Ag2Cu2TeO6, (010) film, slab thickness of about 9 Å, indexed in the ordered cell, Cu atoms nearest the surface replaced with Zn by DFT-PBEsol → IP 4.72 eV
triclinic CsHS2O7(010) surface (P-1), film 7.6 angstroms in thickness by DFT (r2SCAN) → IP 8.17 eV
Ca2Cr3O8 (C2/m), (110) surface, 10.2 Å film by hybrid DFT (HSE06) (remark: doubtful: the cells may be in different spin or electronic states, so their differences needn't come from the stated change) → IP 5.98 eV
orthorhombic BaCrO4(100) surface (Cmcm), film 7.7 angstroms in thickness by hybrid DFT (HSE06) → IP 8.16 eV
orthorhombic ordered GaSe0.5S0.5 (Pmn21), sheet, 2 layers thick by r²SCAN+D3(BJ) → IP 5.89 eV
tetragonal BaMg2As2(100) surface (I4/mmm), film 12.9 angstroms in thickness by TASK → IP 3.79 eV
GeSi5 (R32), (10-11) surface, 11.1 Å film, hydrogen-capped by DFT (LDA) → IP 4.52 eV
As2O3, neutral O-site vacancy (VO) (site 1 of 3) in a sheet, periodic cell with 20 atoms by TASK → IP 5.45 eV
tetragonal RbAlO2(110) surface (I-42d), film 7.9 angstroms in thickness by hybrid DFT (HSE06) → IP 5.61 eV
cubic ZrNH(110) surface (F-43m), film 8.8 angstroms in thickness by DFT (LDA) → IP 4.70 eV
Ca2PbBr6, sheet by HSEsol → IP 7.75 eV
trigonal ordered Cs0.5Rb0.5ZnP(11-20) surface (P-3m1), film 6.1 angstroms in thickness by DFT-PBEsol → IP 3.51 eV
trigonal PbAl2ZrO6(10-10) surface (P-3m1), film 9.0 angstroms in thickness by vdW-DF3-opt2 → IP 5.30 eV
Sc2Zr2O7 (C2/m), (010) surface, 13.3 Å film by rSCAN → IP 7.07 eV
orthorhombic Cd3SSeTe(100) surface (Imm2), film 6.5 angstroms in thickness by HSE06@PBE → IP 5.84 eV
monoclinic Ag2SO3(001) surface (P21/c), film 4.7 angstroms in thickness by HSE12 → IP 6.78 eV